At the HSE06 level, monoclinic K2Cd2SeS2 (space group C2/m) shows a computed band gap of 1.78 eV. According to r2SCAN, TlBaIO6 (space group P-31c) has a computed band gap of 2.22 eV. According to HSE06, trigonal ScInGeBr6 (space group P312) has a computed band gap of 3.01 eV. At the HSE06 level, monoclinic Ti3AtCl7 (space group Cm) shows a computed band gap of 1.21 eV. According to r2SCAN+U, rhombohedral TaVF6 (space group R-3m) has a computed band gap of 0.82 eV. According to HSE06, monoclinic SrLaAgS3 (space group P21/m) has a computed band gap of 2.37 eV. At the HSE06 level, monoclinic BaCa2GeBr8 (space group P2/m) shows a computed band gap of 3.99 eV. According to r2SCAN+rVV10, monoclinic AgSbSe3 (space group C2/m) has a computed band gap of 0.00 eV. According to r2SCAN+rVV10, C15H9Br3N2O2 (space group P1) has a computed band gap of 3.20 eV. At the r2SCAN+rVV10 level, rhombohedral Cs3Au3As2 (space group R-3m) shows a computed band gap of 1.54 eV. At the HSE06 level, hexagonal Ca3(BO3)P (space group P63/mmc) shows a computed band gap of 3.30 eV. According to HSE06, trigonal FrFeMo2O8 (space group P-3) has a computed band gap of 3.94 eV. According to HSE06, monoclinic barium diselenite (space group P21/c) has a computed band gap of 4.92 eV. At the r2SCAN level, ThB4O8 (space group C2/c) shows a computed band gap of 5.16 eV. According to r2SCAN, monoclinic La3In4Ga2 (space group C2/m) has a computed band gap of 0.00 eV. According to HSE06, monoclinic KH2PO3S (space group Cm) has a computed band gap of 6.00 eV.